When an atomically thin sheet of B2NP (biaxial strain ε∥ = +3%) is calculated with PBEsol, the lowest optical phonon frequency at Γ (imaginary shown as negative) is 160.2 cm⁻¹.